Relaxed structures from a DFT study of Cu substituting for Ni at the coincidence interface of Pnma NiSi(010) with Ta-terminated WC-type TaN(0001)

They can include metastable forms and reference structures, such as a clean host or a free molecule. Learned potentials proposed many of the starting structures, and made any amorphous part.

A slab (CuN57Ni71Si72Ta76), relaxed in r2SCAN with the first 58 atoms held:
277
Lattice="5.1101 5.5699 0 -15.3303 11.1397 0 0 0 34.4" pbc="T T F"
N -0.074 0.085 13.691
N -1.903 2.437 13.698
N 1.021 2.714 13.693
N -3.801 4.75 13.738
N -0.84 5.051 13.725
N 2.139 5.364 13.677
N 0.242 7.666 13.691
N -10.554 9.184 13.733
N -7.588 9.476 13.725
N -4.634 9.766 13.745
N -12.416 11.509 13.699
N -9.488 11.824 13.68
N -6.497 12.125 13.7
N -11.359 14.149 13.678
N -8.415 14.457 13.674
N -8.675 6.841 13.757
N -5.695 7.109 13.754
N -2.747 7.384 13.77
N -1.7 10.045 13.775
Ta 0.819 4.392 15.137
Ta 1.862 7.042 15.098
Ta -7.904 11.197 15.1
Ta -12.706 13.131 15.128
Ta -9.766 13.466 15.105
Ta -6.839 13.784 15.136
Ta -0.34 1.745 15.156
Ta -2.147 4.115 15.248
Ta 3.726 4.629 15.182
Ta -7.13 6.185 15.24
Ta -4.139 6.348 15.224
Ta -1.116 6.737 15.195
Ta -8.928 8.512 15.241
Ta -5.986 8.781 15.188
Ta -3.072 9.076 15.245
Ta -0.087 9.301 15.15
Ta -13.846 10.562 15.159
Ta -10.824 10.837 15.226
Ta -4.951 11.445 15.183
Si 2.403 5.701 17.246
Ni -6.505 12.171 17.19
Ni 1.123 1.718 17.268
Si -0.159 3.743 17.339
Ni 0.737 7.537 17.307
Si -10.601 8.76 17.346
Si -7.922 10.109 17.319
Si -12.514 11.301 17.301
Si -9.82 14.911 17.269
Ni -1.857 2.303 17.388
Si -2.525 5.937 17.367
Si -5.017 9.732 17.426
Si -2.6 10.581 17.409
Ni -8.991 12.522 17.361
Ni -11.563 13.456 17.361
Si -5.064 4.278 17.529
Ni -9.11 6.964 17.486
Ni -4.237 7.472 17.526
Ni -6.747 7.99 17.485
Ni -1.676 8.162 17.463
Ta -0.317 1.745 6.504
Ta -5.16 3.798 6.535
Ta -2.203 4.093 6.522
Ta 0.757 4.385 6.508
Ta 3.72 4.674 6.5
Ta -7.036 6.136 6.544
Ta -4.082 6.434 6.542
Ta -1.127 6.73 6.529
Ta 1.832 7.024 6.513
Ta -8.913 8.476 6.529
Ta -5.958 8.771 6.54
Ta -3.004 9.069 6.544
Ta -13.758 10.533 6.501
Ta -10.797 10.822 6.509
Ta -7.837 11.114 6.519
Ta -4.88 11.408 6.534
Ta -12.685 13.173 6.5
Ta -9.722 13.462 6.502
Ta -6.761 13.753 6.514
N -0.049 0.083 7.968
N -1.935 2.432 7.981
N 1.026 2.723 7.971
N -3.819 4.775 8.005
N -0.861 5.069 7.99
N 2.1 5.362 7.974
N -8.652 6.82 8.007
N -5.698 7.114 8.014
N -2.743 7.412 8.011
N 0.214 7.707 7.996
N -10.532 9.165 7.986
N -7.575 9.456 7.999
N -4.619 9.752 8.011
N -1.666 10.049 8.014
N -12.418 11.513 7.97
N -9.458 11.803 7.977
N -6.498 12.096 7.99
N -11.344 14.153 7.967
N -8.382 14.444 7.972
Ta -0.329 1.746 9.38
Ta -5.173 3.797 9.415
Ta -2.214 4.091 9.402
Ta 0.746 4.385 9.384
Ta 3.705 4.677 9.376
Ta -7.054 6.139 9.427
Ta -4.097 6.434 9.424
Ta -1.139 6.729 9.409
Ta 1.821 7.023 9.388
Ta -8.934 8.484 9.41
Ta -5.976 8.777 9.42
Ta -3.021 9.071 9.427
Ta -13.776 10.539 9.378
Ta -10.817 10.83 9.387
Ta -7.858 11.123 9.395
Ta -4.899 11.416 9.414
Ta -12.701 13.177 9.376
Ta -9.742 13.469 9.376
Ta -6.782 13.762 9.39
N -0.055 0.083 10.824
N -1.933 2.433 10.835
N 1.021 2.723 10.825
N 2.099 5.359 10.825
N -10.544 9.173 10.845
N -12.426 11.514 10.828
N -9.472 11.806 10.831
N -6.507 12.104 10.843
N -11.352 14.155 10.82
N -8.393 14.45 10.824
N -3.821 4.771 10.867
N -0.863 5.066 10.85
N -8.66 6.827 10.871
N -5.705 7.114 10.878
N -2.748 7.409 10.876
N 0.211 7.704 10.851
N -7.586 9.46 10.856
N -4.627 9.754 10.873
N -1.673 10.048 10.881
Ta -0.326 1.747 12.269
Ta -5.168 3.787 12.303
Ta -2.205 4.087 12.304
Ta 0.754 4.381 12.273
Ta 3.706 4.676 12.266
Ta -7.055 6.138 12.331
Ta -4.094 6.426 12.326
Ta -1.135 6.72 12.303
Ta 1.833 7.02 12.264
Ta -8.935 8.492 12.311
Ta -5.978 8.777 12.313
Ta -3.019 9.066 12.332
Ta -13.778 10.54 12.269
Ta -10.822 10.831 12.289
Ta -7.861 11.127 12.272
Ta -4.901 11.421 12.305
Ta -12.703 13.176 12.261
Ta -9.748 13.473 12.253
Ta -6.784 13.772 12.279
Si -0.547 1.054 18.805
Ni 3.729 4.474 18.803
Si 2.021 2.976 18.875
Ni -14.127 10.657 18.908
Si -7.92 13.857 18.856
Si -3.302 3.028 19.015
Ni -1.589 4.533 19.007
Ni 0.965 5.11 18.955
Si -0.67 6.734 18.994
Ni -11.551 10.014 19.029
Si -10.634 12.146 18.973
Ni -4.057 5.278 19.216
Si -5.768 6.772 19.162
Si -8.233 8.35 19.19
Si -3.161 8.528 19.224
Ni -6.532 10.001 19.182
Si -5.614 12.188 19.239
Ni -1.456 10.081 19.286
Ni -8.999 10.61 19.259
Ni -3.971 10.687 19.327
Ni 1.032 1.656 20.541
Ni -1.581 2.326 20.522
Si 2.675 5.702 20.507
Ni -11.697 13.506 20.53
Si -10.002 15 20.543
Si 0.102 3.827 20.599
Si -12.575 11.317 20.606
Ni 0.977 7.247 20.684
Ni -9.122 12.821 20.674
Si -2.411 5.777 20.78
Ni -1.549 7.941 20.826
Si -10.056 9.378 20.777
Si -7.452 11.273 20.842
Ni -6.622 13.471 20.813
Si -4.972 3.887 20.852
Si -7.485 5.742 20.945
Ni -9.187 7.215 20.937
Ni -4.111 7.263 20.903
Ni -6.648 7.917 20.944
Si -4.986 9.439 20.923
Si -0.589 1.066 22.186
Si 1.999 2.925 22.195
Ni 3.671 4.451 22.183
Ni -14.211 10.728 22.243
Si -3.121 2.928 22.324
Ni -1.44 4.441 22.337
Ni 1.104 5.11 22.255
Si -10.789 12.26 22.271
Si -8.251 14.131 22.34
Si -0.572 6.637 22.418
Ni -11.668 10.058 22.352
Ni -9.118 10.723 22.389
Ni -3.993 5.128 22.502
Si -5.702 12.203 22.528
Si -5.681 6.642 22.597
Si -8.231 8.535 22.562
Si -3.112 8.511 22.554
Ni -6.549 10.027 22.59
Ni -1.431 10.022 22.59
Ni -3.998 10.69 22.603
Ni 1.028 1.672 23.883
Ni -1.504 2.308 23.891
Si 0.186 3.817 23.934
Si 2.705 5.634 23.911
Ni -11.78 13.53 23.908
Si -10.099 15.064 23.922
Ni 1.07 7.194 23.996
Si -12.587 11.348 23.974
Ni -9.226 12.885 23.981
Si -2.36 5.705 24.098
Si -10.13 9.48 24.062
Si -7.579 11.354 24.148
Ni -6.686 13.546 24.098
Si -4.901 3.85 24.209
Ni -9.218 7.247 24.169
Ni -4.043 7.216 24.212
Ni -1.468 7.896 24.176
Si -7.502 5.705 24.305
Ni -6.638 7.886 24.289
Si -4.971 9.411 24.27
Si -0.643 0.993 25.48
Ni -14.194 10.765 25.529
Si -2.939 2.835 25.608
Ni -1.32 4.422 25.612
Ni 3.621 4.395 25.586
Ni 1.168 4.983 25.599
Si -10.737 12.461 25.65
Ni -9.199 10.759 25.674
Si -8.305 14.213 25.668
Si 1.933 2.746 25.76
Si -0.401 6.551 25.759
Si -8.365 8.64 25.779
Si -3.06 8.553 25.825
Ni -6.644 10.084 25.804
Ni -11.708 10.199 25.766
Si -5.768 12.262 25.78
Ni -3.904 5.037 25.918
Ni -4.047 10.732 25.885
Si -5.616 6.561 25.951
Ni -1.349 10.006 25.984
Ni 1.425 7.007 27.22
Ni -6.771 7.966 27.213
Ni 0.701 1.353 27.282
Ni -9.339 7.404 27.331
Ni -1.374 7.791 27.288
Si -12.565 11.651 27.342
Ni -6.863 13.554 27.307
Ni -11.606 13.799 27.336
Si 0.049 3.607 27.404
Si -2.227 5.765 27.44
Ni -3.966 7.249 27.35
Si -4.704 3.507 27.489
Si -5.032 9.265 27.501
Si -10.201 9.46 27.479
Si -10.329 15.847 27.493
Si 2.309 4.767 27.624
Si -7.615 5.958 27.6
Si -8.005 11.489 27.567
Ni -2.397 3.571 27.712
Si -1.507 1.447 27.847
Ni -5.855 11.262 27.836
Ni -10.294 11.674 27.757
Si -9.229 13.702 27.883
Cu -2.848 9.408 28.211

A slab (CuN57Ni71Si72Ta76), relaxed in r2SCAN with the first 58 atoms held:
277
Lattice="5.1101 5.5699 0 -15.3303 11.1397 0 0 0 34.4" pbc="T T F"
N -0.074 0.085 13.691
N -1.903 2.437 13.698
N 1.021 2.714 13.693
N -3.801 4.75 13.738
N -0.84 5.051 13.725
N 2.139 5.364 13.677
N 0.242 7.666 13.691
N -10.554 9.184 13.733
N -7.588 9.476 13.725
N -4.634 9.766 13.745
N -12.416 11.509 13.699
N -9.488 11.824 13.68
N -6.497 12.125 13.7
N -11.359 14.149 13.678
N -8.415 14.457 13.674
N -8.675 6.841 13.757
N -5.695 7.109 13.754
N -2.747 7.384 13.77
N -1.7 10.045 13.775
Ta 0.819 4.392 15.137
Ta 1.862 7.042 15.098
Ta -7.904 11.197 15.1
Ta -12.706 13.131 15.128
Ta -9.766 13.466 15.105
Ta -6.839 13.784 15.136
Ta -0.34 1.745 15.156
Ta -2.147 4.115 15.248
Ta 3.726 4.629 15.182
Ta -7.13 6.185 15.24
Ta -4.139 6.348 15.224
Ta -1.116 6.737 15.195
Ta -8.928 8.512 15.241
Ta -5.986 8.781 15.188
Ta -3.072 9.076 15.245
Ta -0.087 9.301 15.15
Ta -13.846 10.562 15.159
Ta -10.824 10.837 15.226
Ta -4.951 11.445 15.183
Si 2.403 5.701 17.246
Ni -6.505 12.171 17.19
Ni 1.123 1.718 17.268
Si -0.159 3.743 17.339
Ni 0.737 7.537 17.307
Si -10.601 8.76 17.346
Si -7.922 10.109 17.319
Si -12.514 11.301 17.301
Si -9.82 14.911 17.269
Ni -1.857 2.303 17.388
Si -2.525 5.937 17.367
Si -5.017 9.732 17.426
Si -2.6 10.581 17.409
Ni -8.991 12.522 17.361
Ni -11.563 13.456 17.361
Si -5.064 4.278 17.529
Ni -9.11 6.964 17.486
Ni -4.237 7.472 17.526
Ni -6.747 7.99 17.485
Ni -1.676 8.162 17.463
Ta -0.317 1.745 6.504
Ta -5.16 3.797 6.535
Ta -2.203 4.093 6.522
Ta 0.757 4.385 6.508
Ta 3.72 4.674 6.5
Ta -7.036 6.136 6.544
Ta -4.082 6.434 6.542
Ta -1.127 6.73 6.529
Ta 1.832 7.024 6.513
Ta -8.913 8.476 6.529
Ta -5.958 8.771 6.54
Ta -3.004 9.069 6.544
Ta -13.758 10.533 6.501
Ta -10.796 10.822 6.509
Ta -7.837 11.113 6.519
Ta -4.88 11.408 6.535
Ta -12.685 13.173 6.5
Ta -9.722 13.462 6.502
Ta -6.761 13.753 6.514
N -0.048 0.083 7.969
N -1.935 2.432 7.981
N 1.026 2.723 7.971
N -3.819 4.775 8.005
N -0.861 5.069 7.99
N 2.1 5.362 7.974
N -8.652 6.82 8.007
N -5.698 7.114 8.014
N -2.743 7.412 8.011
N 0.214 7.707 7.996
N -10.532 9.165 7.986
N -7.575 9.456 7.999
N -4.619 9.752 8.011
N -1.666 10.049 8.014
N -12.418 11.513 7.971
N -9.458 11.803 7.977
N -6.498 12.096 7.99
N -11.344 14.153 7.967
N -8.382 14.444 7.972
Ta -0.329 1.746 9.38
Ta -5.173 3.797 9.415
Ta -2.214 4.091 9.402
Ta 0.746 4.385 9.385
Ta 3.705 4.677 9.376
Ta -7.054 6.139 9.427
Ta -4.097 6.434 9.424
Ta -1.139 6.729 9.409
Ta 1.821 7.023 9.388
Ta -8.934 8.484 9.41
Ta -5.976 8.777 9.42
Ta -3.021 9.071 9.427
Ta -13.776 10.539 9.378
Ta -10.817 10.83 9.387
Ta -7.858 11.123 9.395
Ta -4.899 11.416 9.414
Ta -12.701 13.177 9.376
Ta -9.742 13.469 9.376
Ta -6.782 13.762 9.39
N -0.055 0.083 10.825
N -1.933 2.433 10.835
N 1.022 2.723 10.825
N 2.099 5.359 10.825
N -10.544 9.173 10.845
N -12.426 11.514 10.828
N -9.472 11.806 10.831
N -6.507 12.104 10.843
N -11.352 14.155 10.82
N -8.392 14.45 10.824
N -3.821 4.771 10.867
N -0.863 5.066 10.851
N -8.66 6.827 10.871
N -5.705 7.114 10.878
N -2.748 7.409 10.877
N 0.211 7.704 10.851
N -7.586 9.46 10.856
N -4.627 9.754 10.873
N -1.673 10.047 10.881
Ta -0.326 1.746 12.269
Ta -5.168 3.787 12.303
Ta -2.205 4.087 12.304
Ta 0.755 4.381 12.273
Ta 3.706 4.676 12.267
Ta -7.055 6.138 12.331
Ta -4.093 6.426 12.326
Ta -1.135 6.72 12.303
Ta 1.833 7.02 12.264
Ta -8.935 8.492 12.311
Ta -5.978 8.777 12.313
Ta -3.019 9.066 12.332
Ta -13.778 10.54 12.27
Ta -10.822 10.831 12.289
Ta -7.861 11.127 12.272
Ta -4.901 11.421 12.305
Ta -12.703 13.176 12.261
Ta -9.748 13.473 12.254
Ta -6.784 13.772 12.279
Si -0.547 1.052 18.803
Ni 3.728 4.472 18.801
Si 2.018 2.975 18.875
Ni -14.129 10.654 18.911
Si -7.929 13.858 18.863
Si -3.301 3.029 19.012
Ni -1.587 4.533 19.007
Ni 0.965 5.109 18.954
Si -0.668 6.734 18.993
Ni -11.554 10.011 19.03
Si -10.635 12.143 18.971
Ni -4.056 5.279 19.215
Si -5.767 6.775 19.165
Si -8.231 8.348 19.191
Si -3.159 8.53 19.223
Ni -6.533 10 19.184
Si -5.616 12.188 19.241
Ni -1.455 10.083 19.287
Ni -9.001 10.608 19.26
Ni -3.971 10.69 19.326
Ni 1.03 1.654 20.543
Ni -1.579 2.324 20.517
Si 2.675 5.697 20.508
Ni -11.703 13.502 20.527
Si -10.01 14.992 20.542
Si 0.104 3.828 20.6
Si -12.579 11.313 20.607
Ni 0.981 7.246 20.68
Ni -9.129 12.815 20.678
Si -2.408 5.78 20.779
Ni -1.545 7.944 20.826
Si -10.06 9.376 20.776
Si -7.454 11.27 20.845
Ni -6.627 13.468 20.816
Si -4.966 3.887 20.85
Si -7.483 5.746 20.943
Ni -9.187 7.216 20.937
Ni -4.109 7.265 20.901
Si -4.984 9.443 20.923
Ni -6.645 7.92 20.95
Si -0.599 1.063 22.183
Si 1.999 2.922 22.196
Ni 3.667 4.447 22.195
Ni -14.226 10.718 22.24
Si -3.116 2.924 22.324
Ni -1.436 4.442 22.331
Ni 1.111 5.109 22.26
Ni -11.678 10.051 22.348
Si -10.799 12.258 22.276
Si -8.264 14.122 22.345
Si -0.559 6.636 22.412
Ni -9.123 10.721 22.388
Ni -3.985 5.13 22.499
Si -3.111 8.519 22.547
Si -5.701 12.201 22.529
Si -5.673 6.644 22.6
Si -8.231 8.535 22.566
Ni -6.546 10.026 22.594
Ni -1.426 10.027 22.581
Ni -3.995 10.693 22.603
Ni 1.011 1.666 23.868
Ni -1.502 2.307 23.892
Si 0.179 3.827 23.938
Si 2.713 5.632 23.932
Ni -11.793 13.521 23.936
Si -10.116 15.056 23.935
Ni 1.078 7.198 24.006
Si -12.623 11.33 23.96
Ni -9.241 12.874 23.992
Si -2.344 5.713 24.091
Si -10.13 9.475 24.057
Si -7.58 11.353 24.147
Ni -6.693 13.541 24.092
Si -4.887 3.851 24.199
Ni -9.217 7.247 24.176
Ni -4.027 7.226 24.212
Ni -1.456 7.901 24.156
Si -7.504 5.703 24.306
Ni -6.633 7.894 24.283
Si -4.961 9.424 24.289
Si -0.633 0.997 25.495
Ni -14.212 10.739 25.54
Si -2.925 2.857 25.608
Ni -1.311 4.449 25.623
Ni 3.617 4.388 25.643
Ni 1.161 5.012 25.604
Si -10.8 12.363 25.609
Si 1.902 2.78 25.7
Ni -11.722 10.156 25.718
Ni -9.201 10.764 25.68
Si -8.321 14.184 25.676
Si -0.4 6.596 25.787
Si -3.025 8.563 25.803
Si -8.368 8.66 25.766
Ni -6.639 10.097 25.812
Si -5.78 12.267 25.782
Ni -3.877 5.047 25.899
Si -5.598 6.559 25.913
Ni -4.06 10.754 25.914
Ni -1.297 9.999 25.954
Ni 1.451 7.042 27.227
Ni -6.76 7.97 27.167
Ni 0.793 1.401 27.253
Ni -3.971 7.253 27.306
Ni -9.341 7.437 27.324
Ni -6.838 13.587 27.307
Si 0.072 3.622 27.401
Si -2.232 5.785 27.45
Ni -1.373 7.813 27.35
Si -12.557 11.479 27.411
Cu -11.685 13.788 27.447
Si -4.691 3.534 27.492
Si -7.591 5.993 27.527
Si -10.211 9.513 27.5
Si -8 11.541 27.547
Si -10.302 15.91 27.549
Si 2.296 4.848 27.642
Si -5.079 9.271 27.585
Ni -2.37 3.59 27.719
Ni -10.28 11.759 27.739
Si -1.451 1.479 27.834
Ni -2.946 9.505 27.897
Ni -5.861 11.291 27.859
Si -9.16 13.77 27.944

A slab (CuN57Ni71Si72Ta76), relaxed in r2SCAN with the first 58 atoms held:
277
Lattice="5.1101 5.5699 0 -15.3303 11.1397 0 0 0 34.4" pbc="T T F"
N -0.074 0.085 13.691
N -1.903 2.437 13.698
N 1.021 2.714 13.693
N -3.801 4.75 13.738
N -0.84 5.051 13.725
N 2.139 5.364 13.677
N 0.242 7.666 13.691
N -10.554 9.184 13.733
N -7.588 9.476 13.725
N -4.634 9.766 13.745
N -12.416 11.509 13.699
N -9.488 11.824 13.68
N -6.497 12.125 13.7
N -11.359 14.149 13.678
N -8.415 14.457 13.674
N -8.675 6.841 13.757
N -5.695 7.109 13.754
N -2.747 7.384 13.77
N -1.7 10.045 13.775
Ta 0.819 4.392 15.137
Ta 1.862 7.042 15.098
Ta -7.904 11.197 15.1
Ta -12.706 13.131 15.128
Ta -9.766 13.466 15.105
Ta -6.839 13.784 15.136
Ta -0.34 1.745 15.156
Ta -2.147 4.115 15.248
Ta 3.726 4.629 15.182
Ta -7.13 6.185 15.24
Ta -4.139 6.348 15.224
Ta -1.116 6.737 15.195
Ta -8.928 8.512 15.241
Ta -5.986 8.781 15.188
Ta -3.072 9.076 15.245
Ta -0.087 9.301 15.15
Ta -13.846 10.562 15.159
Ta -10.824 10.837 15.226
Ta -4.951 11.445 15.183
Si 2.403 5.701 17.246
Ni -6.505 12.171 17.19
Ni 1.123 1.718 17.268
Si -0.159 3.743 17.339
Ni 0.737 7.537 17.307
Si -10.601 8.76 17.346
Si -7.922 10.109 17.319
Si -12.514 11.301 17.301
Si -9.82 14.911 17.269
Ni -1.857 2.303 17.388
Si -2.525 5.937 17.367
Si -5.017 9.732 17.426
Si -2.6 10.581 17.409
Ni -8.991 12.522 17.361
Ni -11.563 13.456 17.361
Si -5.064 4.278 17.529
Ni -9.11 6.964 17.486
Ni -4.237 7.472 17.526
Ni -6.747 7.99 17.485
Ni -1.676 8.162 17.463
Ta -0.317 1.745 6.504
Ta -5.16 3.797 6.535
Ta -2.203 4.093 6.522
Ta 0.757 4.385 6.508
Ta 3.72 4.674 6.5
Ta -7.036 6.136 6.544
Ta -4.082 6.434 6.542
Ta -1.127 6.73 6.529
Ta 1.832 7.024 6.513
Ta -8.913 8.476 6.529
Ta -5.958 8.771 6.54
Ta -3.004 9.069 6.544
Ta -13.758 10.533 6.501
Ta -10.796 10.822 6.509
Ta -7.837 11.113 6.519
Ta -4.88 11.408 6.535
Ta -12.685 13.173 6.5
Ta -9.722 13.462 6.502
Ta -6.761 13.753 6.514
N -0.048 0.083 7.969
N -1.935 2.432 7.981
N 1.026 2.723 7.971
N -3.819 4.775 8.005
N -0.861 5.069 7.99
N 2.1 5.362 7.974
N -8.652 6.82 8.007
N -5.698 7.114 8.014
N -2.743 7.412 8.011
N 0.214 7.707 7.996
N -10.532 9.165 7.986
N -7.575 9.456 7.999
N -4.619 9.752 8.011
N -1.666 10.049 8.014
N -12.418 11.513 7.971
N -9.458 11.803 7.977
N -6.498 12.096 7.99
N -11.344 14.153 7.967
N -8.382 14.444 7.972
Ta -0.329 1.746 9.38
Ta -5.173 3.797 9.415
Ta -2.214 4.091 9.402
Ta 0.746 4.385 9.385
Ta 3.705 4.677 9.376
Ta -7.054 6.139 9.427
Ta -4.097 6.434 9.424
Ta -1.139 6.729 9.409
Ta 1.821 7.023 9.388
Ta -8.934 8.484 9.41
Ta -5.976 8.777 9.42
Ta -3.021 9.071 9.427
Ta -13.776 10.539 9.378
Ta -10.817 10.83 9.388
Ta -7.858 11.123 9.395
Ta -4.899 11.416 9.414
Ta -12.701 13.177 9.376
Ta -9.742 13.469 9.376
Ta -6.782 13.762 9.39
N -0.055 0.083 10.825
N -1.933 2.433 10.835
N 1.021 2.723 10.825
N 2.099 5.359 10.825
N -10.544 9.173 10.845
N -12.426 11.514 10.828
N -9.472 11.806 10.831
N -6.507 12.104 10.843
N -11.352 14.155 10.82
N -8.392 14.45 10.824
N -3.821 4.771 10.867
N -0.863 5.066 10.851
N -8.66 6.827 10.871
N -5.705 7.114 10.878
N -2.748 7.409 10.877
N 0.211 7.704 10.851
N -7.586 9.46 10.856
N -4.627 9.754 10.873
N -1.673 10.047 10.881
Ta -0.326 1.746 12.269
Ta -5.168 3.787 12.303
Ta -2.205 4.087 12.304
Ta 0.755 4.381 12.273
Ta 3.706 4.676 12.267
Ta -7.055 6.138 12.331
Ta -4.094 6.426 12.326
Ta -1.135 6.72 12.303
Ta 1.833 7.02 12.264
Ta -8.935 8.492 12.311
Ta -5.978 8.777 12.313
Ta -3.019 9.065 12.332
Ta -13.778 10.54 12.27
Ta -10.822 10.831 12.289
Ta -7.861 11.127 12.272
Ta -4.901 11.421 12.305
Ta -12.703 13.177 12.261
Ta -9.748 13.473 12.254
Ta -6.784 13.772 12.279
Si -0.542 1.054 18.806
Ni 3.729 4.475 18.803
Si 2.023 2.971 18.879
Ni -14.127 10.653 18.913
Si -7.938 13.863 18.865
Si -3.297 3.029 19.012
Ni -1.584 4.531 19.005
Ni 0.97 5.107 18.956
Si -0.664 6.731 18.991
Ni -11.556 10.014 19.028
Si -10.637 12.148 18.977
Ni -4.055 5.28 19.211
Si -5.774 6.773 19.164
Si -8.235 8.349 19.189
Si -3.157 8.534 19.219
Ni -6.539 10.001 19.186
Si -5.625 12.187 19.24
Ni -1.455 10.082 19.285
Ni -9.006 10.609 19.261
Ni -3.978 10.689 19.325
Ni -1.572 2.325 20.522
Si 2.683 5.699 20.512
Ni -11.699 13.506 20.538
Ni 1.037 1.654 20.551
Si 0.111 3.825 20.601
Si -12.574 11.31 20.617
Si -10.007 15.005 20.555
Ni 0.986 7.246 20.679
Ni -9.134 12.823 20.688
Si -4.964 3.886 20.846
Si -2.405 5.778 20.773
Ni -1.542 7.941 20.819
Si -10.072 9.377 20.776
Si -7.465 11.271 20.847
Ni -6.635 13.473 20.811
Si -7.49 5.745 20.937
Ni -9.199 7.215 20.926
Ni -4.109 7.264 20.885
Si -4.996 9.439 20.921
Ni -6.655 7.918 20.954
Si -0.583 1.071 22.197
Si 2.008 2.919 22.21
Ni 3.672 4.455 22.199
Si -3.112 2.929 22.32
Ni -1.43 4.442 22.328
Ni 1.114 5.109 22.258
Ni -14.21 10.729 22.262
Si -10.807 12.26 22.287
Si -0.555 6.634 22.406
Ni -11.671 10.06 22.377
Ni -9.138 10.717 22.387
Si -8.252 14.135 22.352
Ni -3.979 5.132 22.493
Si -3.111 8.512 22.534
Si -5.72 12.207 22.528
Si -5.666 6.628 22.578
Si -8.265 8.53 22.558
Ni -6.567 10.024 22.602
Ni -1.425 10.018 22.568
Ni -4.005 10.695 22.582
Ni 1.034 1.674 23.901
Ni -1.498 2.322 23.898
Si 0.188 3.832 23.942
Si 2.703 5.65 23.917
Ni -11.78 13.522 23.945
Si -10.104 15.073 23.944
Ni 1.078 7.218 24.004
Si -12.579 11.332 24.026
Ni -9.245 12.889 23.978
Si -2.341 5.716 24.086
Ni -1.447 7.903 24.135
Si -10.137 9.48 24.098
Si -7.628 11.357 24.134
Ni -6.704 13.543 24.122
Si -4.895 3.88 24.207
Ni -9.249 7.222 24.166
Ni -4.026 7.226 24.207
Ni -6.636 7.867 24.239
Si -4.949 9.389 24.228
Si -7.507 5.703 24.284
Si -0.646 1.005 25.491
Si -2.934 2.877 25.609
Ni 3.612 4.415 25.603
Ni -1.313 4.465 25.626
Ni 1.157 5.028 25.596
Ni -14.202 10.767 25.569
Si -8.336 8.557 25.728
Ni -6.628 9.998 25.669
Ni -9.171 10.716 25.737
Si -10.695 12.466 25.684
Si -8.322 14.205 25.692
Si 1.906 2.789 25.753
Si -0.407 6.621 25.783
Si -2.999 8.613 25.76
Ni -11.695 10.174 25.836
Ni -4.106 10.761 25.848
Si -5.869 12.213 25.798
Ni -3.882 5.077 25.894
Si -5.626 6.663 25.997
Ni -1.29 10.042 25.962
Ni 1.416 7.057 27.222
Ni -3.891 7.272 27.239
Ni 0.688 1.395 27.285
Ni -9.382 7.345 27.308
Ni -1.404 7.862 27.34
Si -12.616 11.645 27.336
Ni -6.877 13.517 27.347
Ni -11.682 13.798 27.334
Si 0.048 3.647 27.419
Si -2.197 5.791 27.445
Si -7.573 6.093 27.366
Si -5.271 9.04 27.385
Si -4.706 3.564 27.477
Si -10.373 15.875 27.524
Si 2.285 4.816 27.622
Si -10.171 9.415 27.577
Ni -2.393 3.604 27.721
Si -8.081 11.518 27.748
Ni -3.127 9.598 27.813
Ni -5.923 11.103 27.821
Ni -10.382 11.649 27.762
Si -9.307 13.69 27.835
Si -1.517 1.481 27.854
Cu -7.675 9.159 27.936
